{"formula": "InAl3N4", "sg": "Amm2", "case": "neutral Al-on-In antisite, 32-atom cell, from the pure elements", "xc": "DFT-PBEsol", "defect formation energy [eV]": -3.43}
{"formula": "Ni1 Pt1", "sg": "P2/m", "case": "neutral Pt monovacancy (site 2 of 3), supercell of 36 atoms, under nickel-rich conditions", "xc": "PET-OMat-S (machine-learned potential)", "defect formation energy [eV]": 1.50}
{"formula": "ordered ZrBr₂.₅Cl₀.₅", "sg": "Amm2", "case": "neutral Cl monovacancy, 32-atom supercell, elemental reference states", "xc": "rVV10", "defect formation energy [eV]": 4.27}
{"formula": "ordered Ga₀.₅Al₀.₅As₀.₂₅Sb₀.₇₅", "sg": "Pmm2", "case": "neutral Sb-on-As antisite defect, 32-atom supercell, elemental reference states", "xc": "PET-OMat-S (machine-learned potential)", "defect formation energy [eV]": 0.46}
{"formula": "Cl6 Ir1 K1 Ni1", "sg": "P312", "case": "neutral H in an interstitial position, 27-atom supercell, elemental reference states", "xc": "DFT-r2SCAN", "defect formation energy [eV]": 1.11}
{"formula": "Mg3In2SnO8", "sg": "Cm", "case": "neutral O vacancy (site 6 of 8), 28-atom cell, from the pure elements", "xc": "SevenNet-l3i5 (machine-learned potential)", "defect formation energy [eV]": 3.73}
{"formula": "Cu2ZnSiSSe3", "sg": "P1", "case": "neutral Se vacancy (site 1 of 2), 40-atom cell, from the pure elements", "xc": "DFT-r2SCAN", "defect formation energy [eV]": 3.02}
{"formula": "C4 Sc2 Ta3", "sg": "C2/m", "case": "neutral Ta monovacancy (5-fold site), 27-atom supercell, elemental reference states", "xc": "AM05", "remark": "doubtful: it includes the strain energy of another functional's geometry", "defect formation energy [eV]": 5.96}